GGA-PBEsol run on MnP-type IrSi (remark: not checked against measurements; the lattice has imaginary phonons at 295 K in one or more functionals) finished: Sharvin conductance per unit area through the (001) plane = 0.319 ×10¹⁵ S/m², Sharvin conductance per unit area through the (100) plane = 0.190 ×10¹⁵ S/m², Sharvin conductance per unit area through the (010) plane = 0.687 ×10¹⁵ S/m², Sharvin conductance per unit area through the (110) plane = 0.600 ×10¹⁵ S/m², Sharvin conductance per unit area through the (101) plane = 0.245 ×10¹⁵ S/m², Sharvin conductance per unit area through the (011) plane = 0.638 ×10¹⁵ S/m²